DFT results

r2SCAN+U run on BaMnB₂O₅ [P2₁/c, No. 14] finished: bulk over shear modulus = 2.24, longitudinal sound speed = 5.42 km/s, transverse sound speed = 2.86 km/s, mean sound speed = 3.20 km/s, Debye temperature = 405 K, minimum lattice thermal conductivity = 1.1 W/(m K)
r2SCAN meta-GGA run on HfCoB₄ [Pbam, No. 55] (remark: metallic, and in good metals electrons carry most of the heat) finished: bulk over shear modulus = 1.46, longitudinal sound speed = 7.55 km/s, transverse sound speed = 4.52 km/s, mean sound speed = 5.00 km/s, Debye temperature = 728 K, minimum lattice thermal conductivity = 2.2 W/(m K)
r2SCAN meta-GGA run on Ba₃Au₂Sn₂ [C2/m, No. 12] (remark: metallic, and in good metals electrons carry most of the heat) finished: bulk over shear modulus = 2.34, longitudinal sound speed = 2.80 km/s, transverse sound speed = 1.46 km/s, mean sound speed = 1.63 km/s, Debye temperature = 149 K, minimum lattice thermal conductivity = 0.30 W/(m K)
r2SCAN meta-GGA run on Fe3Ga2Si3 [P-1] finished: bulk over shear modulus = 1.32, longitudinal sound speed = 6.85 km/s, transverse sound speed = 4.21 km/s, mean sound speed = 4.65 km/s, Debye temperature = 601 K, minimum lattice thermal conductivity = 1.6 W/(m K)
r2SCAN meta-GGA run on Sr₂Ru₂GeSi [P4mm, No. 99] (remark: metallic, and in good metals electrons carry most of the heat) finished: bulk over shear modulus = 1.19, longitudinal sound speed = 3.65 km/s, transverse sound speed = 2.30 km/s, mean sound speed = 2.53 km/s, Debye temperature = 263 K, minimum lattice thermal conductivity = 0.56 W/(m K)
r2SCAN+U run on Mn2VO6 [P42/mnm] finished: bulk over shear modulus = 1.87, longitudinal sound speed = 9.05 km/s, transverse sound speed = 5.05 km/s, mean sound speed = 5.63 km/s, Debye temperature = 791 K, minimum lattice thermal conductivity = 2.4 W/(m K)
r2SCAN+U run on Sr₂TaVO₆ [I4/m, No. 87] finished: bulk over shear modulus = 1.80, longitudinal sound speed = 6.69 km/s, transverse sound speed = 3.78 km/s, mean sound speed = 4.20 km/s, Debye temperature = 540 K, minimum lattice thermal conductivity = 1.5 W/(m K)
r2SCAN+rVV10 run on TlSbP₂Se₆ [P2₁, No. 4] finished: bulk over shear modulus = 2.09, longitudinal sound speed = 2.57 km/s, transverse sound speed = 1.39 km/s, mean sound speed = 1.55 km/s, Debye temperature = 154 K, minimum lattice thermal conductivity = 0.33 W/(m K)
r2SCAN+rVV10 run on C₁₀H₂₄AlN₃ [P1̄, No. 2] finished: bulk over shear modulus = 2.13, longitudinal sound speed = 4.01 km/s, transverse sound speed = 2.15 km/s, mean sound speed = 2.40 km/s, Debye temperature = 361 K, minimum lattice thermal conductivity = 1.2 W/(m K)
r2SCAN+U run on MgCoRuO₆ [P3̄1c, No. 163] (remark: metallic, and in good metals electrons carry most of the heat) finished: bulk over shear modulus = 1.86, longitudinal sound speed = 6.87 km/s, transverse sound speed = 3.85 km/s, mean sound speed = 4.28 km/s, Debye temperature = 589 K, minimum lattice thermal conductivity = 1.7 W/(m K)
r2SCAN meta-GGA run on ZrFe₄Sb [F4̄3m, No. 216] (remark: metallic, and in good metals electrons carry most of the heat) finished: bulk over shear modulus = 2.08, longitudinal sound speed = 5.53 km/s, transverse sound speed = 2.99 km/s, mean sound speed = 3.34 km/s, Debye temperature = 405 K, minimum lattice thermal conductivity = 1.1 W/(m K)
r2SCAN+rVV10 run on Sr₄GeTe₅ [I4, No. 79] finished: bulk over shear modulus = 1.70, longitudinal sound speed = 3.60 km/s, transverse sound speed = 2.06 km/s, mean sound speed = 2.29 km/s, Debye temperature = 208 K, minimum lattice thermal conductivity = 0.40 W/(m K)